DFT results

| Compound | Space group | Method | net spin moment [μ_B/atom] |
|---|---|---|---|
| Pu(TeO3)2 | P21/c | DFT (r2SCAN) | 0.44 |
| SrLa₅ | P4/mmm | DFT (r2SCAN) | 0.00 |
| Sc₈Cu₂Au | C2/m | DFT (r2SCAN) | 0.00 |
| CaZr₂Zn₆ | P6/mmm | DFT (r2SCAN) | 0.00 |
| MgCo₂V₂O₈ | Pm | r²SCAN+U | 0.46 |
| Fe₉Ti₇O₂₄ | P1 | r²SCAN+U | 0.05 |
| Hf₄MoAu₃ | P4/mmm | DFT (r2SCAN) | 0.00 |
| Ba2FeSbS5 | Pnma | r²SCAN+rVV10 | 0.00 |
| FeRh₄ZnGa₂ | P4/mmm | DFT (r2SCAN) | 0.57 |
| KBeVSe3 | Cmcm | DFT (r2SCAN) | 0.00 |
| Mn₅OF₁₁ | P1 | r²SCAN+U | 1.29 |
| Na₃La₂PuS₆ | C2/m | r²SCAN+rVV10 | 0.42 |